Simulation summary

Within rev-vdW-DF2, the activated complex for nitrogen diffusion into the aluminum-terminated (100) face of RuAl (N areal density 1.4 nm⁻², path endpoints: lowest-energy subsurface sites ≤ 2.15 Å and 2.15–4.3 Å deep) is found to have a N height above the topmost atoms of the clean surface of -1.72 Å, a distance between N and the closest Al atom of 1.79 Å, a distance between N and the closest Ru atom of 1.89 Å and a partial charge on N from Bader analysis of -1.35 e. Within r2SCAN+rVV10//rev-vdW-DF2, dissociation of adsorbed SiClF into SiCl* and F* on Si-terminated NiSi2(111) (remark: the same calculation in rev-vdW-DF2 missed its lab check) is found to have a forward activation barrier from the adsorbed reactant of 0.60 eV. A C atom (in a molecule with no bond to the surface; bonded to 3 H and C; one of 3 alike) of intact adsorbed dicobalt hexacarbonyl tert-butylacetylene on a-SiO2 (4.1 OH/nm²) (coverage = 0.69/nm2) was studied in PBEsol ΔSCF on r2SCAN+rVV10 geometries (remark: not checked against measurements; one small patch, and a learned potential made the glass; the surface is metastable, as it has a lower form), where its core-level C 1s binding-energy shift (relative to C bonded to 3 H and C in gaseous CCTBA) equals -1.25 eV. Within r2SCAN+rVV10 with PBEsol's Born charges and ε∞, Ga-doped, O-deficient anatase TiO2 (2 Ga_Ti + 1 V_O in 12 f.u.) (stress-free C2/m cell, most stable atomic arrangement found, axes from the ideal anatase lattice (a ≤ b), evaluated for a single domain at 0 K with strain clamped) (remark: this method missed its lab check) is found to have a Tr(ε_static)/3 of 31.6, a static dielectric tensor component εaa of 34.2, a static relative permittivity along the b axis of 39.1 and an εc(0) of 21.4. Within HSE06-D3(BJ)//r2SCAN+rVV10, the reaction 2 As (top layer) → As2(g) + a dimer vacancy (desorption of a group V dimer) at the two atoms of one dimer (bare As and bare As) on clean GaAs(001)-c(4×4)β, strained by +3.0% in its plane (middle dimer in its block, cell area 1.35 nm²) (remark: not checked against measurements; for the first to leave a perfect terrace; no saddle was found) is found to have an activation energy Ea of 4.95 eV. A surface Ta atom (bonded to 5 N, and to C of the adsorbate; 0.6 Å below the adsorbate-free surface's top heavy atom; one of 2 alike) beside intact adsorbed hexafluoroacetylacetone (enol) on structurally distorted (100)-oriented cubic TaN with a bare surface (coverage = 0.65/nm2) was studied in PBEsol ΔSCF on r2SCAN+rVV10 geometries (remark: its lab check passed, but had no case like this; the thin slab distorts; the surface is metastable, as it has a lower form; the slab is probably too thin, so it may be 0.4 eV off), where its binding energy offset of the tantalum 4f7/2 photoemission peak from the substrate's own peak equals -0.28 eV. Within r2SCAN, vacancy-compensated Al-doped Hf0.5Zr0.5O2 in the antipolar Pbca structure, 6.25% Al on cation sites, 1.56% V_O on O sites (on a (001) polar-phase template at +3% epitaxial strain, in its own energetically favored orientation, one Hf15Zr15Al2O63 quasirandom configuration) (remark: not checked against measurements) is found to have an energy relative to the monoclinic film of 115.1 meV per formula unit. Within harmonic transition-state theory on optB88-vdW//rev-vdW-DF2, dissociation of adsorbed SiClI2 into SiClI* and I* on Si-terminated TaSi2(10-12) (remark: the same calculation in rev-vdW-DF2 missed its lab check on barriers) is found to have a log10(k1/s⁻¹), forward step, T = 200 °C of 11.7, a log10(k1/s⁻¹), forward step, T = 300 °C of 11.9 and a log10(k1/s⁻¹), forward step, T = 400 °C of 12.0. O2 on β-Si3N4(0001) with surface coverages of 6.0 OH/nm² and 6.0 NH/nm² (not dissociated, surface concentration 0.67E14 cm-2) was studied in r2SCAN+rVV10 (remark: the surface is metastable, as it has a lower form), where its surface distortion energy equals 0.00 eV, its deformation energy of the adsorbate equals 0.00 eV, its ΔE_int of the deformed adsorbate and slab equals -0.16 eV, its dispersion component of the adsorption energy from the nonlocal correlation functional equals -0.10 eV, its ΔZPE of adsorption equals 0.02 eV and its maximum adsorbate vibrational wavenumber (harmonic approximation) equals 1620 cm-1. An H atom (of a hydroxyl; nearest O at 1.033 and 1.51 Å; its O has Ga at 1.88 Å (which has 4 O), Zn at 2.03 Å (3 O), In at 2.30 Å (6 O)) at interstitial H (charge -1; as a hydroxyl; nearest metals Ga at 2.3 Å, Zn at 2.4 Å, Zn at 2.5 Å, Ga at 2.6 Å and In at 2.8 Å) in amorphous indium gallium zinc oxide with an atomic ratio of In:Ga:Zn = 1:1:2 was studied in r2SCAN (remark: such values missed their lab check, which had only other elements; a learned potential made the glass; metals trap two of the electrons, and in HSE06 such forms are almost never as stable as charge +1; includes a lasting rearrangement of the glass), where its C_Q (e²qQ/h) of ²H equals 0.128 MHz and its EFG asymmetry parameter η equals 0.03. Within HSE06 (relaxed in HSE06) + transition-state theory with r2SCAN prefactors, an O vacancy in amorphous In-Zn oxide (In:Zn = 1:2) (156-atom sample no. 3) (remark: a learned potential made the glass; not checked against measurements) is found to have an activation energy of the defect's diffusivity at charge +2, 100 to 400 °C of 1.28 eV and a log D0 (base 10, D0 in cm²/s) from the Arrhenius relation D = D0 exp(-Ea/kT), q = +2, 100 to 400 °C of -2.0. Within ωB97M-V//ωB97X-D3(BJ), the gas-phase dissociative ionization e⁻ + SbH2(NHMe) → SbH2 + NHMe⁺ (rearranged) + 2 e⁻ (remark: not checked against measurements) is found to have a thermochemical onset at 0 K of 8.22 eV.